{"compound": "interstitial C at the asymmetric Σ51 (1 -4 0)/(-10 -2 7) GB (48.9°) in bcc Mo", "system": "rank 64 among 123 sites, lowest MLIP energy first, solute density 0.81 nm⁻²", "method": "PBEsol", "remark": "not checked against measurements", "solute segregation energy with respect to the most stable solute site in bulk Mo (negative for attraction) [eV]": -0.91}